- Nb5Cu4Si4 (I4/m, No. 87): r2SCAN temperature coefficient of resistivity at 300 K 0.39 % per K, ρ(77 K) 4.0 μΩ cm, 8 nm wire resistivity at 300 K along the best of three axes 59 μΩ cm, electronic mean free path λ at T = 300 K weighted by contribution to the current 8.3 nm, Drude momentum relaxation time at 300 K 22 fs, electronic part of the thermal conductivity at 300 K derived from the electrical resistivity via the W–F law 21 W/m·K
- ZrCuSi2 (P4/nmm, No. 129): r2SCAN temperature coefficient of resistivity at 300 K 0.40 % per K, ρ(77 K) 2.1 μΩ cm, 8 nm wire resistivity at 300 K along the best of three axes 36 μΩ cm, electronic mean free path λ at T = 300 K weighted by contribution to the current 7.7 nm, Drude momentum relaxation time at 300 K 12 fs, electronic part of the thermal conductivity at 300 K derived from the electrical resistivity via the W–F law 32 W/m·K